Simulation summary

Crystal; Space group; System; Method; Remark; Result
Cs2AgCuO4; Amm2; point defect V_Cs⁰ (6-fold site), periodic cell with 32 atoms; DFT (PBEsol); -; "total spin moment ms of the cell 1 μ_B; largest single-site spin moment (m_max) 0.066 μ_B"
Zn2VO4; Imma; point defect Li_Zn (4-fold site), 1 of 8 replaced; r2SCAN+D3(BJ)-ATM; -; "total spin moment ms of the cell 3 μ_B; largest single-site spin moment (m_max) 0.748 μ_B"
Ca6Ge2O; P2_1/c; point defect N_i⁰, periodic cell with 36 atoms; r2SCAN+rVV10; -; "total spin moment ms of the cell 1 μ_B; largest single-site spin moment (m_max) 0.022 μ_B"
Zn6AgTi7O21; P1; middle dopant pair; r2SCAN meta-GGA; -; "total spin moment ms of the cell 2 μ_B; largest single-site spin moment (m_max) 0.706 μ_B; energy change ΔE on forming the pair from isolated defects -0.299 eV"
In5Al3N8; Pm; point defect V_In⁰ (site 2 of 4), periodic cell with 32 atoms; DFT-LDA; -; "total spin moment ms of the cell 3 μ_B; largest single-site spin moment (m_max) 0.748 μ_B"
Sn2PtS3Se3; P3m1; point defect Sb_Sn (site 2 of 2), 1 of 8 replaced; HSE06+D3(BJ); doubtful; "total spin moment ms of the cell 0.500 μ_B; largest single-site spin moment (m_max) 0.100 μ_B"
Mn4SnO8; C2/m; point defect V_Mn⁰ (4-fold site), periodic cell with 26 atoms; DFT (PBEsol); not the ground state; "total spin moment ms of the cell 25 μ_B; largest single-site spin moment (m_max) 3.517 μ_B"
BaIrRhCu; R3m; neutral Cu vacancy, 32-atom cell; r2SCAN meta-GGA; doubtful; total spin moment ms of the cell 9.236 μ_B